DFT results

HSE run on In2TeS, sheet finished: ionization potential = 6.16 eV
SevenNet-l3i5 (machine-learned potential) run on zinc-blende indium nitride finished: incompressibility = 126 GPa; vs experimental value: InN (wurtzite, P63mc): bulk modulus 139 GPa (from measured elastic constants)
GGA-PBE run on WMoSi₄ in C2/m, no. 12, (100) facet, 12.2 Å thick film finished: surface energy per unit area = 2.31 J/m²
GGA-PBE run on Zn₃Si₂GeN₆ in P31m, no. 157, (101̄0) facet, 4.7 Å thick film finished: EA = 4.65 eV
GGA-PBE run on inverse Heusler Mn2CoSi in F-43m finished: net spin moment = 0.75 Bohr magnetons per atom
HSE run on BiSbSe₃ in R3m, no. 160, ultrathin sheet, number of layers: 3 (remark: doubtful) finished: EA = 5.09 eV
r²SCAN+D3(BJ) run on HfTiSe₂Te₂ in Pm, no. 6 finished: E_f = -1.16 eV atom⁻¹
r²SCAN run on Hf2Ti3N5 in Immm, Se substituting for N (next to 6 Ti), 20% Se finished: a = 3.249 Å, unit cell dimension b = 4.350 Å, unit cell dimension c = 17.36 Å, ⟨d_NN⟩ (dopant site, 6-fold coordination) = 2.691 Å, change in cell volume per atom = 17.87 %
r²SCAN run on NbSiAs in P4/nmm, no. 129, Pb_As defect, 1-in-8 replacement finished: DOS near E_F (about ±0.4 eV) = 0.236 states/eV per atom
GGA-PBE run on LuZrSb in I4/mmm, no. 139, (100) facet, 6.4 Å thick film finished: surface energy per unit area = 1.27 J/m²
HSE03 run on titanium orthosilicate (TiSiO₄) in P2, no. 3, neutral V_Ti defect (site 2 of 2), periodic cell with 36 atoms (remark: doubtful) finished: calculated widest band gap in the vicinity of the Fermi level = 1.938 eV
PBE+D3(BJ) run on Ta2Mo2O11 in R-3m, sheet, 2 layers finished: ionization potential = 8.65 eV
GGA-PBE run on hcp zinc, (101̄0) facet, 6.9 Å thick film finished: mean nearest-neighbour distance = 2.656 Å, height difference between the highest and lowest nuclei in the film = 4.948 Å, shortest interatomic contact = 2.656 Å
GGA-PBEsol run on titanium monoselenide (TiSe) in P6₃/mmc, no. 194, (101̄0) facet, 5.8 Å thick film finished: surface energy per unit area = 0.83 J/m²
GGA-PBE run on HfTaSi in Ima2, no. 46, (010) facet, 9.5 Å thick film finished: E_vac − E_F = 3.49 eV
GGA-PBEsol run on HfOS in P213, (001) surface, 11.3 Å film finished: mean nearest-neighbour distance = 2.164 Å, height difference between the highest and lowest nuclei in the film = 9.773 Å, shortest interatomic contact = 1.898 Å
r²SCAN run on AgCu in P4/nmm, (110) surface, 5.9 Å film finished: surface energy per unit area = 1.22 J/m²
MS2 run on SnSiO₄ in Cmmm, no. 65, (010) facet, 12.9 Å thick film finished: ionization potential = 7.44 eV
PET-MAD-S 1.6 (machine-learned potential) run on Ga3NPAs in P3m1, S substituting for P, 1 in 4 finished: substitution energy = -0.43 eV
GGA-PBEsol run on Na3As-type sodium antimonide, (0001) facet, 9.5 Å thick film finished: EA = 2.25 eV; vs experimental value: Na3Sb (P63/mmc): electron affinity 2.1 eV
GGA-PBEsol run on Ti2CO in R-3m, Hf substituting for Ti, 25% Hf finished: a = 3.069 Å, unit cell dimension c = 15.23 Å, ⟨d_NN⟩ (dopant site, 6-fold coordination) = 2.233 Å, change in cell volume per atom = 5.744 %
PET-OMat-S (machine-learned potential) run on Nb2AlC MAX phase in P63/mmc, neutral Nb interstitial, 32-atom cell, from the pure elements finished: E_f = 2.49 eV
r²SCAN run on ZrTaNb₄N₆ in Cm, no. 8 finished: E_f = -1.39 eV atom⁻¹
LDA run on AgInI₄ in P3̄m1, no. 164, S_I defect (site 3 of 4), 1-in-24 replacement finished: DOS near E_F (about ±0.4 eV) = 0.702 states/eV per atom